DFT results

Compound, Symmetry, System, measured, Theory, Remark, Result
Cs2CuBiCl6, I4/mmm, on the lattice of Cs2CuAuCl6, -, DFT-r2SCAN, -, GH 13.12 GPa; Young's modulus (Voigt–Reuss–Hill average) 34.95 GPa; second-order elastic constant C11 71.78 GPa; second-order elastic constant C12 37.08 GPa; second-order elastic constant C13 23.23 GPa
Ti2Rh, I4/mmm, -1.5% uniaxial strain along [001], "unstrained Ti2Rh (phase not stated): band gap = 0 eV (a metal, no gap)", DFT-PBEsol, -, calculated E_gap 0.00 eV
LaMnTiGe2, I-4m2, -, -, DFT-r2SCAN, doubtful; without LO-TO splitting, maximum zone-center phonon frequency (no LO-TO splitting) 269 cm-1
Pt2Zn4GaSi, P-6m2, -, -, PET-MAD-S 1.6 (machine-learned potential), -, mean atomic volume 15.3 Å³/atom
In2Ga2BSb5, R3m, -, -, PET-OMAD-S (machine-learned potential), without LO-TO splitting, maximum zone-center phonon frequency (no LO-TO splitting) 520 cm-1
FeNb2S6, Cm, -1.6% uniaxial strain parallel to [010], -, r²SCAN+rVV10, -, mean atomic volume 18.2 Å³/atom
double perovskite Sr2AlTaO6, -, -, -, DFT-PBEsol, -, average electron effective mass 0.76 m₀
YWN3, C2/m, -, -, MACE-MPA-0 (machine-learned potential), doubtful: it relaxed to a cell whose proportions differ from the given one's by over 8%, formation energy per atom -1.03 eV per atom
CdMoIr2, P4/mmm, -, -, DFT-r2SCAN, -, mean atomic volume 15.6 Å³/atom
InAl3As3P, Amm2, +1.5% shear strain between [100] and [001], -, mTASK, -, strong-absorption onset (α = 10 μm⁻¹) 3.649 eV; R(589 nm) 21.89 %; real part of the complex refractive index at 589 nm 2.758; extinction coefficient κ (λ = 589 nm) 0.000; real part of the complex refractive index at 193 nm 2.320; extinction coefficient κ (λ = 193 nm) 2.709
CaYLi2Pb2, P-3m1, -, -, PET-OMat-S (machine-learned potential), -, second-order elastic constant C44 25.43 GPa; VRH Poisson's ratio 0.192; longitudinal sound velocity vl (polycrystalline) 3.457 km/s; transverse elastic wave velocity in the polycrystal 2.134 km/s; elastic-constant Debye temperature TD 238.3 K
Sc2Ge2O5, P-3m1, -, -, GW (G₀W₀@r²SCAN), -, calculated minimum direct energy gap 1.591 eV; median optical transition energy 5.849 eV
Cs2UO4, Cmmm, -, -, r²SCAN50, -, calculated minimum direct energy gap 7.329 eV
Y4Ag3Zn, P4/mmm, -, -, DFT-HSE06, -, "near-Fermi-level density of states (DOS, window half-width ≈ 0.2 eV) 0.507 states/eV per atom"
Ti3GaN2, P6_3/mmc, -, -, BLYP, -, "near-Fermi-level density of states (DOS, window half-width ≈ 0.4 eV) 0.505 states/eV per atom"
CoNi3Au2Sn8, Pm, -, -, r²SCAN+rVV10, doubtful: it includes the strain energy of another functional's geometry, formation energy per atom -0.18 eV per atom